* hydroxylated wurtzite ZnO(0001) (5.6 bridging OH/nm²), C atom (in C9H17N2Zr; bonded to 3 H and N; one of 4 alike) of the adsorbed product of the step O-H* + ZrCp(NMe2)3 → O-Zr(C5H5)(NMe2)2* + HNMe2, surface coverage 0.92 nm⁻²: HSE06 ΔSCF on r²SCAN+rVV10 geometries (remark: not checked against measurements; the slab has an unscreened polarization field; the product may have lower forms) core-level C 1s binding-energy shift (relative to C bonded to 3 H and N in gaseous ZrCp(NMe2)3) -2.58 eV
* monoclinic HfO2(001) between TaC(001) electrodes, C atom (bonded to 6 Ta at 2.18 to 2.24 Å; 3.1 Å from the defect's centre; 2.2 Å into the electrode from the electrode's outer plane) at a C vacancy (4.4 Å into the electrode from the electrode's outer plane) in a stack: r²SCAN ΔSCF (remark: atoms' shifts narrowly missed their lab check; one small model of the interface; the stack has a lower, rebuilt form) core-level C 1s binding-energy shift (relative to the same atom without the defect) 0.14 eV